## ordered In₀.₁₂₅Ga₀.₆₂₅Al₀.₂₅As (space group Cm)
PET-OMat-S+D3(BJ) (machine-learned potential) results
Debye temperature from elastic constants: 314.5 K

## 4H-carbon
r2SCAN results
Debye temperature from elastic constants: 2278 K
experiment: C (diamond, Fd-3m): Debye temperature 1860 K (approximate)

## SiSn (space group Imm2)
GFN1-xTB (tight binding) results
Debye temperature from elastic constants: 229.0 K

## cobalt metal (space group Fm-3m)
PBEsol results
Debye temperature from elastic constants: 543.3 K
experiment: Debye temperature 410 K (cubic)

## Al3PAs2 (space group Imm2)
MACE-MPA-0 (machine-learned potential) results
Debye temperature from elastic constants: 409.9 K

## seifertite (silicon(IV) oxide) (space group Pbcn)
r2SCAN results
Debye temperature from elastic constants: 1236 K
experiment: SiO2 (α-quartz, P3121): Debye temperature 558 K (low-temperature limit)

## TlSe-type KInS2 (space group I4/mcm)
PBEsol results
Debye temperature from elastic constants: 232.4 K

## Sc4In3N7 (space group R-3m), R-3m order with 43% unlike pairs
PET-OMAD-S (machine-learned potential) results
Debye temperature from elastic constants: 603.7 K

## Y2InN3 (space group Immm)
PBE results
Debye temperature from elastic constants: 509.5 K

## ordered CdSe₀.₇₅Te₀.₂₅ (space group Pmm2)
r2SCAN results
Debye temperature from elastic constants: 176.3 K

## CSiO₄ (space group I4₁md)
PBEsol results
Debye temperature from elastic constants: 747.9 K

## WZ aluminium arsenide
PBEsol results
Debye temperature from elastic constants: 374.5 K
experiment: AlAs (cubic, F-43m): Debye temperature 417 K (300 K)

## ordered AlAs₀.₅Sb₀.₅ (space group P-4m2)
PBE results
Debye temperature from elastic constants: 324.7 K

## ordered Sn₁.₅Ge₀.₅C (space group Cmc2₁)
PET-MAD-S 1.6 (machine-learned potential) results
Debye temperature from elastic constants: 351.2 K

## RuRhAl2 (space group P4/mmm)
PBEsol results
Debye temperature from elastic constants: 539.6 K

## Ni (space group Fm-3m)
LAK results
Debye temperature from elastic constants: 520.6 K
experiment: Debye temperature 450 K (low-temperature value)

## Zn2InAl3O8 (space group R-3m)
PBEsol results
Debye temperature from elastic constants: 635.3 K

## InGaAlP₃ (space group P3m1)
r2SCAN results
Debye temperature from elastic constants: 406.6 K

## BaSrNb2O6 (space group P4/mmm)
PBE results
Debye temperature from elastic constants: 525.5 K

## TaMoC₂ (space group P4/mmm)
PBEsol results
Debye temperature from elastic constants: 639.2 K

## Sr2ZrTiO6 (space group Amm2), started as Amm2
r2SCAN results
Debye temperature from elastic constants: 525.1 K

## HfSi₅N₈ (space group R-3m)
PBEsol results
Debye temperature from elastic constants: 917.8 K

## La₂ScAlO₆ (space group P4/mmm)
PBEsol results
Debye temperature from elastic constants: 491.9 K

## PtAg (space group P6₃/mmc)
PBEsol results
Debye temperature from elastic constants: 266.8 K

## B2 MnRh
PBEsol results
Debye temperature from elastic constants: 436.5 K

## AgMo₃ (space group Pm-3m)
PBE results
Debye temperature from elastic constants: 381.4 K

## TiNbCN (space group P4/mmm)
PBEsol results
Debye temperature from elastic constants: 833.8 K

## ZrTe2 (space group Pa-3)
rVV10 results
Debye temperature from elastic constants: 202.4 K

## CdMgF4 (space group Cmmm)
PBEsol results
Debye temperature from elastic constants: 372.9 K

## ordered ZnSe₀.₅Te₀.₅ (space group P3m1)
PBE+D3 results
Debye temperature from elastic constants: 221.0 K

## CoAu₄ (space group P-1)
EAM (force field) results
Debye temperature from elastic constants: 192.1 K

## AuFeO₂ (space group C2/m)
MACE-MPA-0 (machine-learned potential) results
remark: doubtful
Debye temperature from elastic constants: 337.9 K